wurtzite AlN with Zn on 8.33% of the cation sites and Ti on 8.33% of the cation sites, (0001) film at +2% biaxial strain, one quasi-random Al40Zn4Ti4N48 cell, uniform polarization reversal through the layered hexagonal structure
functional: HSE06 on r²SCAN+rVV10 geometries
theoretical VBM–CBM gap (at the transition state): 2.35 eV

P21/c monoclinic phase of HfO₂ with Mg dopants on 3.12% of cation sites and W co-dopants on 3.12%, stress-free, one quasi-random Hf30MgWO64 cell
functional: r²SCAN+rVV10
remark: not checked against measurements
theoretical VBM–CBM gap (counting any defect levels): 2.65 eV

polar orthorhombic HfO₂ (space group 29) with cation-site Nd at 6.25% and compensating O vacancies on 1.56% of the O sublattice, (001) film at 0% biaxial strain, one quasi-random Hf30Nd2O63 cell, uniform polarization reversal with the polar and spacer layers swapping roles
functional: HSE06 on r²SCAN+rVV10 geometries
remark: 4f levels left out
theoretical VBM–CBM gap (at the transition state): 4.90 eV

rock salt GaN with Be on 12.5% of the cation sites and Ge on 12.5% of the cation sites, stress-free, one quasi-random Ga36Be6Ge6N48 cell
functional: r2SCAN
remark: the same calculation in HSE06 missed its lab check
theoretical VBM–CBM gap (counting any defect levels): 1.50 eV